| formula | space group | theory | result |
|---|---|---|---|
| monoclinic Na2Co2TeO6 | C2/m | r²SCAN+U | net spin moment 0.00 μB per atom |
| monoclinic samarium oxymolybdate | - | r2SCAN | Pugh's ratio B/G 2.16; longitudinal speed of sound 5.35 km s⁻¹; shear sound velocity 2.86 km s⁻¹; mean sound velocity v_m 3.20 km s⁻¹; Debye temperature T_D 400 K; amorphous limit of the lattice thermal conductivity 1.1 W m⁻¹ K⁻¹ |
| TiTa2Nb3 | C2/m | r2SCAN | average volume per atom 17.8 Å³/atom |
| triclinic C21H13ClO | P-1 | r²SCAN+rVV10 | ⟨V_Bader⟩(C) 10.6 Å^3; ⟨V_Bader⟩(H) 6.5 Å^3; ⟨V_Bader⟩(O) 17.2 Å^3; ⟨V_Bader⟩(Cl) 30.3 Å^3 |
| Ba3Sc2NpO9 | P-3m1 | r2SCAN | saturation magnetisation μ_0M_s 0.052 T |
| tetragonal Fe4Pd5Au | P4/mmm | r²SCAN+SOC | spin magnetization 1.17 T |
| La2Zn4InAl3 | P-4m2 | r2SCAN | Fermi-level density of states 0.29 per eV per atom |
| tetragonal Ti2CuGa | P4/mmm | r2SCAN | intensity reflection coefficient at 450 nm 50 %; intensity reflection coefficient at 550 nm 47 %; intensity reflection coefficient at 633 nm 51 %; intensity reflection coefficient at 650 nm 52 % |
| Tl2NpSnS4 | P2/m | r²SCAN+rVV10 | 6s orbital population per Tl atom (occupied states) 1.9; VBM-referenced center of mass of the occupied Tl 6s partial DOS -5.12 eV; 6p orbital population per Tl atom (occupied states) 0.9; 6d orbital population per Np atom (occupied states) 2.3; 5f orbital population per Np atom (occupied states) 3.9; VBM-referenced center of mass of the occupied Np 5f partial DOS -1.61 eV |
| monoclinic Tl3NpSb2Te6 | C2/m | r²SCAN+rVV10 | m_h* (5° from c) 0.61 m₀; effective mass of holes at 5° to the bc-plane normal 0.86 m₀; hole effective mass along the b axis 1.4 m₀ |
| tetragonal Y2Ni3IrGa4 | P-4m2 | r2SCAN | C11 179 GPa; C12 92.7 GPa; C13 116 GPa; C33 168 GPa; C44 51.3 GPa; C66 49.1 GPa |
| orthorhombic CoWTeO6 | P21212 | r²SCAN+U+rVV10 | E_above_hull 57 meV atom⁻¹; ρ_calc 6.72 g/cm³ |